DFT results

We ran DFT-r2SCAN on V2MoRu (P4/mmm) and found that its density is 8.979 g/cm³, its mean distance to the nearest neighbour is 2.618 Å, its lattice constant a is 4.280 Å, its lattice constant c is 3.018 Å and its mean distance from the V site to its 8 nearest neighbours is 2.618 Å.
We ran DFT-PBEsol on CaBe2PAs (I4mm) and found that its density is 3.378 g/cm³, its mean distance to the nearest neighbour is 2.403 Å, its lattice constant a is 3.633 Å, its lattice constant c is 12.21 Å and its mean distance from the Ca site to its 20 nearest neighbours is 3.384 Å.
We ran DFT-r2SCAN on Al5PAs3Sb (R3m) and found that its density is 3.602 g/cm³, its mean distance to the nearest neighbour is 2.454 Å, its lattice constant a is 4.054 Å, its lattice constant c is 49.78 Å and its mean distance from the Al site to its 4 nearest neighbours is 2.487 Å.
When Sr3InO (Pm-3m) is calculated with DFT-PBEsol, the density is 4.800 g/cm³, the mean distance to the nearest neighbour is 2.786 Å, the lattice constant a is 5.145 Å and the mean distance from the Sr site to its 2 nearest neighbours is 2.572 Å.
We ran DFT-r2SCAN on ZnCdC2N4 (P2/m) and found that its density is 4.492 g/cm³, its mean distance to the nearest neighbour is 1.485 Å, its mean distance from Cd to its 6 nearest neighbours is 2.351 Å and its mean distance from Zn to its 6 nearest neighbours is 2.209 Å.
We ran DFT-r2SCAN on Lu2O3 (C2/m) and found that its density is 10.21 g/cm³, its mean distance to the nearest neighbour is 2.176 Å, its lattice constant a is 12.83 Å, its lattice constant b is 3.395 Å, its lattice constant c is 6.657 Å and its β of the conventional cell is 116.8 °. As measured, Lu2O3 (bcc, Ia-3) has a density of 9.42 g/cm³.
We ran DFT-r2SCAN on ScIn3 (Fm-3m) and found that its density is 6.653 g/cm³, its mean distance to the nearest neighbour is 3.160 Å, its lattice constant a is 7.298 Å and its mean distance from the In site to its 8 nearest neighbours is 3.160 Å.
We ran DFT-r2SCAN on TiV2C2 (R-3m) and found that its density is 5.462 g/cm³, its mean distance to the nearest neighbour is 2.036 Å, its lattice constant a is 2.957 Å, its lattice constant c is 20.93 Å and its mean distance from the Ti site to its 6 nearest neighbours is 2.160 Å.